Calculated properties

Crystal	Space group	Functional	Mean linear thermal expansion coefficient at 300 K (full QHA, PBEsol) [ppm/K]
SnNb<sub>4</sub>HfC<sub>4</sub>	R-3m, #166	PBEsol, fully quasi-harmonic	5.9